First-principles data

Task: estimate the r2SCAN meta-GGA result for Li3Ni4Ge2 [#164].
Answer: volume per atom 11.4 Å³/atom

Task: estimate the r2SCAN, from the optical spectrum result for TaCo2B3 [Pnma].
Answer: ωp,intra 2.40 eV